First-principles data

[HSE06] cubic Y2O3 [Ia-3], F on O's site next to N on O's site, charge -1, spin 1/2, about C1 symmetry, nucleus: Y with 5 O at 2.22 to 2.35 Å and 1 F at 2.43 Å, 4.02 Å from the atom with the most spin (remark: hardly checked against measurements for such a metal; this charge is never the stable one; the orbital term is left out, and may be large; the isotropic part lacks core polarization): ⁸⁹Y isotropic hyperfine coupling constant = -32.3 MHz, A_dip(⁸⁹Y) (A∥ = A_iso + 2A_dip) = -3.44 MHz
[DD-PBE0 on HSE06 geometries] aluminum nitride, Y_Al-V_N pair, charge +2, spin 1/2, about Cs symmetry, nucleus: Y with 4 N at 2.14 to 2.83 Å, part of the defect, 3.16 Å from the atom with the most spin (remark: the isotropic part lacks core polarization): ⁸⁹Y isotropic hyperfine coupling constant = -94.4 MHz, A_dip(⁸⁹Y) (A∥ = A_iso + 2A_dip) = -12.5 MHz
[DD-PBE0 on HSE06 geometries] monoclinic hafnium oxide [P2₁/c], Sc_Hf-Y_Hf pair, charge -1, spin 1/2, about C1 symmetry, nucleus: Y with 7 O at 2.18 to 2.37 Å, part of the defect, 3.63 Å from the atom with the most spin (remark: this charge is never the stable one; the isotropic part lacks core polarization): ⁸⁹Y isotropic hyperfine coupling constant = 0.59 MHz, A_dip(⁸⁹Y) (A∥ = A_iso + 2A_dip) = 0.06 MHz